{"formula": "Sr9MgSi10P20", "sg": "I-4", "xc": "r²SCAN+rVV10", "atomic volume [Å^3/atom]": 22.5}
{"formula": "tetragonal FrLaO2", "sg": "I-42d", "xc": "DFT-HSE06", "theoretical energy gap [eV]": 3.40}
{"formula": "cubic CsBeNbO4", "sg": "F-43m", "xc": "DFT-HSE06", "theoretical smallest direct band-gap energy E_g,dir [eV]": 5.96}
{"formula": "trigonal CsBi(SO4)2", "sg": "P-3", "xc": "DFT-HSE06", "theoretical smallest direct band-gap energy E_g,dir [eV]": 6.11}
{"formula": "orthorhombic aluminum phosphate (AlPO4)", "sg": "C2221", "xc": "r²SCAN+rVV10", "net spin moment [μ_B/atom]": 0.00}
{"formula": "tetragonal MgSnP2", "sg": "I-42d", "case": "start: r²SCAN", "xc": "G0W0 from r²SCAN", "min. E_g^dir (G0W0, r2SCAN start) [eV]": 2.31, "energy difference between the lowest direct and fundamental quasiparticle gaps (G₀W₀, r²SCAN starting point) [eV]": 0.00}
{"formula": "HgZnSe2", "sg": "P-4m2", "xc": "r²SCAN with spin-orbit coupling", "r²SCAN band gap including spin–orbit coupling [eV]": 0.30}
{"formula": "monoclinic Li5CuI3Br3", "sg": "Cm", "xc": "r²SCAN+D4", "atomic volume [Å^3/atom]": 28.0}
{"formula": "hexagonal lead chloride (PbCl2)", "sg": "P-62m", "xc": "r²SCAN+rVV10", "theoretical energy gap [eV]": 3.21, "measured": "PbCl2 (orthorhombic, Pnma): band gap 4.86 eV (5 K, from n=1 and n=2 excitons, assumed hydrogenic, exciton series)"}
{"formula": "rhombohedral CaNi", "sg": "R-3m", "xc": "DFT-r2SCAN", "remark": "the magnetic order is undecided", "net spin moment [μ_B/atom]": 0.06}
{"formula": "Tl2Te3", "sg": "C2/c", "xc": "r²SCAN+rVV10", "remark": "without LO-TO splitting", "highest phonon wavenumber at q = 0 (without LO–TO splitting) [cm⁻¹]": 147}
{"formula": "monoclinic RbK2F7", "sg": "C2/m", "xc": "r²SCAN+rVV10", "net spin moment [μ_B/atom]": 0.00}
{"formula": "trigonal TlLuW2O8", "sg": "P-3m1", "xc": "r²SCAN+rVV10", "lowest zone-centre optical mode frequency [cm⁻¹]": 26, "max. Gamma-point phonon frequency (incl. LO/TO splitting) [cm⁻¹]": 1009}
{"formula": "monoclinic BaWO2F4", "sg": "Cm", "xc": "DFT-r2SCAN", "ΔE_f [eV atom⁻¹]": -3.25}
{"formula": "HfVGe", "sg": "I4/mmm", "xc": "r²SCAN, from the Fermi surface", "mean plasma energy ħω_p [eV]": 3.23}
{"formula": "rhombohedral ScZrBeAl3", "sg": "R-3m", "xc": "DFT-PBEsol", "atomic volume [Å^3/atom]": 16.4}